According to r2SCAN meta-GGA, Hf3GeO8 [#3] has a volume per atom of 11.4 Å3/atom.
According to r2SCAN meta-GGA, PaHfPt4 [#107] has a volume per atom of 18.6 Å3/atom.
According to r2SCAN meta-GGA, CaReB4 [#65] has a volume per atom of 10.3 Å3/atom.
At the rev-vdW-DF2 level, Li2ZnF4 [#121] shows a volume per atom of 12.9 Å3/atom.